Calculated properties

r²SCAN+U predicts that Mn$_{3}$(PO$_{4}$)$_{2}$ (space group P2$_{1}$/c) has a d$_{NN}$(P–O) of 1.54 angstrom and a d$_{NN}$(Mn–O) of 2.06 angstrom.